First-principles data

[HSE06] ZnO, In–vacancy defect pair (In_Zn–V_Zn), charge-state-specific ground-state geometry (remark: not checked against measurements): formation energy relative to the unstrained crystal at -1.5% hydrostatic volume strain, charge +1, Fermi energy at the valence band edge = 142 meV, formation energy relative to the unstrained crystal at +1.5% hydrostatic volume strain, charge +1, Fermi energy at the valence band edge = -160 meV, formation energy at -2% (001) biaxial strain relative to the unstrained crystal, charge state +1, Fermi level at the valence band maximum = 265 meV, formation energy at +2% (001) biaxial strain relative to the unstrained crystal, charge state +1, Fermi level at the valence band maximum = -390 meV, change in defect formation energy at -1% strain under uniaxial stress along [100] for charge state +1, most favorable orientation, Fermi level at the VBM = 58 meV, change in defect formation energy at +1% strain under uniaxial stress along [100] for charge state +1, most favorable orientation, Fermi level at the VBM = -36 meV
[harmonic transition-state theory on r2SCAN+rVV10//rev-vdW-DF2] Al(C2H5)2(Cp)* ⟶ Al(C2H5)2* + (Cp)* on Al/Rh-terminated RhAl (110) (remark: the same calculation in rev-vdW-DF2 missed its lab check on barriers; an adsorbate's ring lies on the surface, and has nearly left its metal): decadic logarithm of the forward rate coefficient in s⁻¹ at 200 °C = 6.8, decadic logarithm of the forward rate coefficient in s⁻¹ at 300 °C = 8.1, decadic logarithm of the forward rate coefficient in s⁻¹ at 400 °C = 9.1